Calculated properties

We ran ωB97M-V/SMD//B3LYP-D4 on hydrolysis of the Si–N bond in the silicon nitride cluster model Si(NHSiH3)(NH2)2-NHSiH3 by water in aqueous solution (3 further explicit waters, in pure water, associative path) (remark: this method missed its lab check; ωB97M-V's Si-N barriers are far below those from measured etch rates) and found that its Δ‡G at 25 °C (greatest increase from the reactants or any preceding local minimum) is 81.6 kJ mol⁻¹ and its log10 of the pseudo-first-order Eyring rate constant per bond in s⁻¹ at 25 °C in pure water is -1.5. We ran DFT-r2SCAN on an added Na atom in a-MgSiO3 (charge +1, mean over cells) (remark: a learned potential made the glass) and found that its Bader charge of Na in the initial-state minimum before the hop is 0.90 e, its total spin magnetic moment at the initial NEB endpoint is 0 Bohr magnetons, its nearest-neighbor distance of Na in the initial state of migration is 2.25 angstrom and its E_strain of the glass (initial state of migration) is 0.40 eV. When the reaction SiICH2CHCH2(a) → SiCH2CHCH2(a) + I(a) on IrSi(011), Si termination, b < a < c axis convention is calculated with optB88-vdW//rev-vdW-DF2 (remark: the same calculation in rev-vdW-DF2 missed its lab check), the transition-state energy relative to the adsorbed reactant is 0.52 eV. We ran DFT-r2SCAN on an O atom (bonded to 3 In; 3.57 Å from the defect) at an O vacancy holding one H (charge -1; as H on metal; the missing O was bonded to 2 In and 2 Zn; nearest metals In at 1.5 Å, In at 2.1 Å, Zn at 2.5 Å, Zn at 2.6 Å and Ga at 3.9 Å) in low-density amorphous InGaZnO4 (5.24 g/cm³) (remark: such values missed their lab check; a learned potential made the glass; metals trap two of the electrons, and in HSE06 such forms are almost never as stable as charge +1) and found that its ¹⁷O C_Q is 4.86 MHz and its asymmetry parameter of the nuclear quadrupole interaction is 0.88. We ran r2SCAN+rVV10 on an unsupported 6-cation-layer (001) slab cleaved from ferroelectric o-HfO2 (Pca21) (polar axis c, 1×2 cell, with 1 × (F⁻ added on the positive face and O replaced by F on the negative face) per 52 Å² cell) (remark: not checked against measurements) and found that its distance between cation planes 1 and 2, counting from the positively polarised side is 2.472 angstrom, its distance between cation planes 2 and 3, counting from the positively polarised side is 2.562 angstrom, its distance between cation planes 3 and 4, counting from the positively polarised side is 2.534 angstrom, its distance between cation planes 4 and 5, counting from the positively polarised side is 2.556 angstrom and its distance between cation planes 5 and 6, counting from the positively polarised side is 2.534 angstrom. When wurtzite Al0.67Sc0.33N with 8.33% La on the cation sublattice ((0001) film at -1% biaxial strain, one quasi-random Al28Sc16La4N48 cell, lowest unconstrained path found for polarization reversal in 48 formula units) is calculated with DFT-r2SCAN (remark: not checked against measurements), the activation barrier for ferroelectric switching is 57.4 meV per formula unit. We ran HSE06 on r2SCAN geometries on an O atom (bonded to 2 In, 1 Ga and 1 Zn; 2.48 Å from the defect) at interstitial H (charge +1; as a hydroxyl; nearest metals Zn at 2.2 Å, Ga at 2.5 Å, In at 2.6 Å, In at 2.9 Å and In at 2.9 Å) in amorphous oxide with a metal composition of In:Ga:Zn = 3:1:2 (remark: such values missed their lab check; a learned potential made the glass) and found that its ¹⁷O C_Q is 3.10 MHz. When the reaction O-H* + Ru(tmm)(CO)3 → O-Ru(CO)3(tmm·H)* (Ru(tmm)(CO)3 = tricarbonyl(trimethylenemethane)ruthenium) at a full inhibitor layer of aniline (bound by aniline + OH* → C6H6N* + H2O; 2.3 per nm²), less one molecule per cell, on hydroxylated monoclinic ZrO2(-111) with 4.5 bridging OH nm⁻² (1.33 nm² cell, gas at 10 Pa) is calculated with transition-state theory on HSE06-D3(BJ)//r2SCAN+rVV10 (remark: not checked against measurements; other bonds change too; the product can fall back, so it assumes a further step that takes 1 s; with estimated vibrations), the base-10 logarithm of the per-site net rate in s⁻¹ at 150 °C, assuming no competing reactions is -11.6, the base-10 logarithm of the per-site net rate in s⁻¹ at 250 °C, assuming no competing reactions is -11.7 and the base-10 logarithm of the per-site net rate in s⁻¹ at 350 °C, assuming no competing reactions is -12.0. We ran PBEsol on r2SCAN+rVV10 geometries on anatase TiO2 with 1 Y for Ti and 1 Cl for O in 16 formula units (lowest arrangement found, stress-free, space group Pm, the ideal anatase cell's axes a ≤ b) (remark: not checked against measurements) and found that its ⟨Z*aa⟩ of O is -3.11 e, its average O Born charge Z* parallel to b is -3.01 e, its ⟨Z*cc⟩ of O is -2.81 e, its ⟨Z*aa⟩ of Cl is -0.43 e, its average Cl Born charge Z* parallel to b is -2.07 e and its ⟨Z*cc⟩ of Cl is -0.89 e. We ran rev-vdW-DF2 on PH3 adsorbed on Si-terminated tetragonal MoSi2(112) (remark: this method missed its lab check on binding energies) and found that its adsorption Gibbs free energy ΔG_ads(T, p) at T = 200 °C and p = 10 Pa, harmonic approximation is 0.51 eV, its adsorption Gibbs free energy ΔG_ads(T, p) at T = 300 °C and p = 10 Pa, harmonic approximation is 0.72 eV and its adsorption Gibbs free energy ΔG_ads(T, p) at T = 400 °C and p = 10 Pa, harmonic approximation is 0.94 eV. We ran DFT-HSE06 on gold incorporated on the silicon sublattice in α-quartz SiO2 (space group P3221) (charge -2, spin 1/2, about C1 symmetry, nucleus: Au with 4 O at 1.97 to 2.38 Å, part of the defect and with the most spin) (remark: transition-metal guests' couplings missed their lab check; the orbital term is left out, and may be large) and found that its ¹⁹⁷Au principal hyperfine coupling constant of smallest magnitude is 427 MHz, its ¹⁹⁷Au principal hyperfine coupling constant of intermediate magnitude is 463 MHz, its A(¹⁹⁷Au) principal value (largest in magnitude) is 501 MHz and its core-polarization part of the isotropic ¹⁹⁷Au hyperfine coupling is -73.6 MHz. When hydrogen at an interstitial site in 4H-SiC (space group P63mc) (4H polytype, charge -1, no free-carrier scattering, 1e20 defects/cm³, averaged over directions) is calculated with r2SCAN + T-matrix and Boltzmann transport (remark: this method missed its lab check on dopants that give free carriers; the defect's scattering is probably a little low), the κL (300 K, boundary MFP 20 nm) is 26.7 W m-1 K-1, the κL (300 K, boundary MFP 100 nm) is 62.2 W m-1 K-1 and the κL (300 K, boundary MFP 1000 nm) is 132 W m-1 K-1. When vanadium incorporated on the zinc sublattice in wurtzite ZnO (charge +2, spin 1/2, about Cs symmetry, nucleus: Zn with 4 O at 1.94 to 2.10 Å, 3.28 Å from the atom with the most spin, mean of 4 alike) is calculated with DFT-HSE06 (remark: the isotropic part lacks core polarization), the smallest-magnitude principal value of the ⁶⁷Zn hyperfine tensor is 3.87 MHz, the zinc-67 hyperfine interaction along the principal axis of intermediate coupling strength is 3.98 MHz and the ⁶⁷Zn A-tensor principal value (largest by magnitude) is 4.87 MHz. When the gas-phase reaction ScCp2(OiPr) → ScCp2 + OiPr is calculated with a collision-limit estimate on r2SCAN-D4//PBE0-D3(BJ) (remark: not checked against measurements), the maximum possible log10 k∞ at 200 °C, k∞ in s⁻¹ is -27.7, the maximum possible log10 k∞ at 300 °C, k∞ in s⁻¹ is -19.4 and the maximum possible log10 k∞ at 400 °C, k∞ in s⁻¹ is -13.5. When Hf at an Ta site in a-Ta4N5 (mean over sites) is calculated with RPBE on r2SCAN geometries (remark: not checked against measurements; a learned potential made the glass), the substitution energy with bulk Hf and bulk Ta as reference states is -1.05 eV. We ran DFT-PBEsol on rutile TiO2 with 1 Ti replaced by Sn in a supercell of 8 formula units ((110) film at +2% biaxial strain, space group Cm, the ideal rutile cell's axes a ≤ b) (remark: not checked against measurements) and found that its lattice parameter a is 4.645 angstrom, its b-axis length is 4.645 angstrom, its lattice parameter c is 3.033 angstrom, its cell volume per formula unit is 32.70 Å3 and its largest departure of a unit-cell angle from 90° is 2.0 deg. When an O atom (neighbours Zn at 1.99 Å (which has 4 O), Zn at 2.01 Å (4 O), Zn at 2.02 Å (4 O), In at 2.05 Å (5 O); 2.55 Å from the defect) at an O vacancy (charge +1; the missing O was bonded to 2 In and 1 Zn; nearest metals Zn at 1.7 Å, In at 2.1 Å, In at 2.1 Å, Zn at 2.9 Å and Zn at 3.2 Å) in amorphous In-Zn oxide (In:Zn = 1:2) is calculated with DFT-r2SCAN (remark: a learned potential made the glass; this form is never the stable one in HSE06), the s-channel spin population in the atom's projector augmented-wave sphere is 0.003 electrons and the on-site p spin magnetisation within the PAW radius is 0.047 electrons. We ran DFT-r2SCAN on an interstitial Ga solute atom in hydrogen-containing amorphous silicon nitride (SiN:H, 20% H) (charge +1, mean over cells) (remark: the glass is a bond-switching model) and found that its Bader charge of Ga at the transition state of migration is 0.85 e, its total magnetic moment at the transition state of migration is 0 Bohr magnetons, its minimum Ga–neighbour separation at the saddle point of the migration path is 1.81 angstrom and its elastic strain energy of the glass network at the migration transition state is 3.00 eV. We ran detailed balance with unit sticking on optB88-vdW//rev-vdW-DF2 on SiO adsorbed on Rh(111) (remark: the same calculation in rev-vdW-DF2 missed its lab check on binding energies) and found that its log10(kd/s⁻¹) for desorption at 200 °C is -13.4, its log10(kd/s⁻¹) for desorption at 300 °C is -8.3 and its log10(kd/s⁻¹) for desorption at 400 °C is -4.8. When Al(CH3)2Cl on the (321) surface of molybdenum is calculated with optB88-vdW//rev-vdW-DF2 (remark: the same calculation in rev-vdW-DF2 missed its lab check; some starts fell apart, so it may be short-lived), the chemisorption or physisorption energy (negative if bound) is -2.64 eV and the ΔE_form (ref. Al(s), CH4(g), HCl(g), H2(g)) is -2.71 eV. When defect complex of an oxygen vacancy and an added fluorine atom near the a-HfO2/a-In2O3 heterointerface (0.0 Å into the amorphous HfO2 from interface 1) is calculated with DFT-r2SCAN (remark: one site in one model; a lower structure may be missing; not checked against measurements), the ΔE_pass relative to F2 molecules, EF at mid-gap of a-In2O3 (negative = exothermic) is -3.75 eV and the DFT reaction energy of HF passivation with 1/2 H2 by-product, EF at mid-gap in amorphous In2O3 (negative values exothermic) is -0.93 eV. We ran harmonic transition-state theory on r2SCAN+rVV10//rev-vdW-DF2 on the reaction SiHBr2* → SiBr2* + H* on Si-terminated C49-TiSi2(021) (axes a < c < b) (remark: the same calculation in rev-vdW-DF2 missed its lab check on barriers) and found that its log10 of the forward rate constant in s⁻¹ at 200 °C is 8.1, its log10 of the forward rate constant in s⁻¹ at 300 °C is 9.0, its log10 of the forward rate constant in s⁻¹ at 400 °C is 9.7 and its log10 of the reverse reaction rate per site in s⁻¹ at unit coverages and 300 °C is 5.6. We ran rev-vdW-DF2 on the band of the Si-H stretch of SiH3 bonded to Ge (2 modes per cell) at the reacting site after the step Si2H6(g) → SiH3* + SiH3* (at two bonded surface atoms (bare Ge and bare Ge)) on H/Si(110) (H-capped everywhere but the reacting site) (1.3 nm² cell) (remark: the product may have lower forms) and found that its ⟨d⟩ of the stretching bonds is 1.490 angstrom. When the gas-phase reaction Ta(SiH3)F4 → TaF4 + SiH3 is calculated with CCSD(T)//PBE0-D3(BJ) (remark: not checked against measurements), the reaction enthalpy for bond cleavage at 298 K is 225.5 kJ mol⁻¹.